{"compound": "Al2GaInSb4", "space_group": "Pmm2", "method": "PET-MAD-S 1.6 (machine-learned potential)", "remark": "without LO-TO splitting", "highest zone-center phonon frequency [cm⁻¹]": 314}
{"compound": "InPd2F8", "space_group": "C2/m", "method": "PET-MAD-S 1.6 (machine-learned potential)", "remark": "without LO-TO splitting", "highest zone-center phonon frequency [cm⁻¹]": 584}
{"compound": "Ba2SrRuO6", "space_group": "I4/m", "system": "-1.5% biaxial strain in the (001) plane", "method": "r2SCAN meta-GGA", "remark": "not the ground state; without LO-TO splitting", "highest zone-center phonon frequency [cm⁻¹]": 748}
{"compound": "InPtCa2", "space_group": "P4/mmm", "method": "DFT (PBEsol)", "remark": "without LO-TO splitting", "highest zone-center phonon frequency [cm⁻¹]": 229}